Formula; Symmetry; Method; Result
KInC2O6; R-3, #148; LDA; computed direct band gap 4.324 eV
Cs2SrS2O8; R-3m; GGA-PBEsol; "isotropic shear modulus μ (Hill approximation) 8.83 GPa; modulus of elasticity (Hill average) 24.04 GPa; stiffness matrix element C11 51.31 GPa; stiffness matrix element C12 39.71 GPa; stiffness matrix element C13 16.27 GPa"
BiGa3S2Te4; R3m; r²SCAN+D3(BJ); "density 6.311 g/cc; mean distance to the closest neighbouring atom 2.706 Å; cell parameter a 3.944 Å; mean radius of the first coordination shell around the gallium site 2.753 Å"
GdTeSe2O; P4/nmm, #129; r²SCAN; "speed of sound (shear waves, polycrystal) 2.151 km s⁻¹; θ_D^el 252.8 K"